DFT results

a free-standing (110) film of 6 cation layers cut from rutile (P42/mnm) TiO2, 2×1 cell, bare, doped with 1 Y for Ti and 1 interstitial H per 38 Å² cell, dopants in the outermost cation layer / r2SCAN+rVV10 (remark: this method missed its lab check) / segregation energy relative to the middle of the film (negative = favorable): -0.681 eV per Y
free-standing ZrO2 slab (parent phase: polar orthorhombic Pca21, orientation: (111), cation layers: 6), polarization along c, 1×2 surface cell, positive and negative polar surfaces bearing 2 OH⁻ and 2 H⁺ respectively, Y-doped (2 on Zr sites, with 1 O vacancy, per 92 Å² cell), dopants in the surface cation layer on the negative side / PBEsol on r2SCAN+rVV10 geometries (remark: the same calculation in r2SCAN+rVV10 missed its lab check; includes a lasting rearrangement of the host) / segregation energy relative to the middle of the film (negative = favorable): -1.006 eV per Y
free-standing wz-GaN(0001) (bulk space group P6_3mc, thickness of 7 cation layers), 2×2 surface cell, positive face with 3 OH⁻ added, negative face with 3 H⁺ added, 1 Y replacing Ga per 35 Å² cell, located in the positive face's outermost cation layer / r2SCAN on r2SCAN+rVV10 geometries (remark: the same calculation in r2SCAN+rVV10 missed its lab check) / segregation energy relative to the middle of the film (negative = favorable): -3.609 eV per Y